Calculated properties

| crystal | space group | case | theory | result |
|---|---|---|---|---|
| orthorhombic ordered Rb0.75Li0.25Pb | Cmcm | - | DFT (r2SCAN) | volume 40 Å³ per atom |
| monoclinic Zr4Pd2In5 | P2/m | - | DFT (r2SCAN) | product of resistivity and electron mean free path along the least favourable axis 46.7 ×10⁻¹⁶ Ω m² |
| CuZnMo2O8 | P1 | - | DFT (r2SCAN) | elastic constant C24 10.4 GPa; elastic constant C25 0.3 GPa; elastic constant C26 2.7 GPa; elastic constant C34 18.3 GPa; elastic constant C35 2.2 GPa; elastic constant C36 3.9 GPa |
| Sr4Zn2Ga | R-3m | - | DFT (r2SCAN) | principal EFG component V_zz at the Zn site -0.22 ×10²¹ V/m²; Zn quadrupolar asymmetry parameter η_Q 0.00; magnitude of C_Q(Zn) 0.664 MHz; Zn NQR frequency ν_NQR (highest line) 0.199 MHz; principal EFG component V_zz at the Ga site 0.03 ×10²¹ V/m² |
| orthorhombic NaCuSc2Se4 | Cmcm | - | DFT (r2SCAN) | volume 22 Å³ per atom |
| orthorhombic KAgPuSe3 | Cmcm | - | r²SCAN+rVV10 | conduction-band density-of-states effective mass 7.3 m₀; conduction band effective density of states N_c at 300 K 4.9e+20 cm⁻³; spacing of the two lowest conduction bands in the spin channel of the CBM 0.00 eV; m_h* 1.8 m₀; m_dh* 2.9 m₀; effective density of states in the valence band at 300 K 1.2e+20 cm⁻³ |
| MnAl2Si | P63/mmc | - | DFT (r2SCAN) | B_0 132 GPa |
| monoclinic K3Na2OsO6 | C2/m | - | DFT (r2SCAN) | formation energy from the elements -1.6 eV/atom |
| orthorhombic KNbWO6 | Ima2 | - | DFT (r2SCAN) | Bader partial charge averaged over K sites 0.91 e; Bader partial charge averaged over Nb sites 2.91 e; Bader partial charge averaged over W sites 3.14 e; Bader partial charge averaged over O sites -1.16 e |
| monoclinic In2SnSe4 | C2/m | tin-119 Mössbauer spectra | r²SCAN+rVV10 | δ(Sn) relative to CaSnO3 or SnO2 3.80 mm/s; Sn Mössbauer ΔE_Q -0.27 mm/s; principal EFG component V_zz at the Sn site 3.19 ×10²¹ V/m²; Sn quadrupolar asymmetry parameter η_Q 0.48 |
| orthorhombic FeAl6 | Cmcm | - | DFT (r2SCAN) | Fe 3d projected DOS at the Fermi level (states/eV per Fe atom) 0.73; Al 3p projected DOS at the Fermi level (states/eV per Al atom) 0.18 |
| hexagonal ZrAuGa | P-6m2 | - | DFT (r2SCAN) | occupation n_4p per Ga atom 2.6; occupied Ga 4p band center relative to the Fermi level -3.20 eV |
| hexagonal RuAl5 | P-62m | - | DFT (r2SCAN) | occupation n_4d per Ru atom 7.6; occupied Ru 4d band center relative to the Fermi level -3.22 eV; occupation n_3p per Al atom 2.1; occupied Al 3p band center relative to the Fermi level -5.02 eV |
| rhombohedral Y2NiIr3 | R-3m | - | DFT (r2SCAN) | bare intraband plasma frequency ħω_p 3.59 eV; lowest plasmon excitation energy 13.66 eV; localized surface plasmon resonance quality factor −ε_1/ε_2 at 633 nm 0.35; α_s (opaque sample) 36 %; daylight transmittance of a 10 nm film 19 %; width of the hyperbolic region 0.00 eV |
| rhombohedral Hf2VFe3 | R-3m | - | DFT (r2SCAN) | σ_abs/V for a small spherical nanoparticle in water at λ = 400–700 nm 12 μm²/μm³; σ_abs/V for a small spherical nanoparticle in water at λ = 700–1350 nm 3.7 μm²/μm³ |
| tetragonal Ti2CrAg | P4/mmm | - | DFT (r2SCAN) | width of the hyperbolic region 0.00 eV; mean imaginary part of the interband dielectric function from 800 to 2500 nm 33 |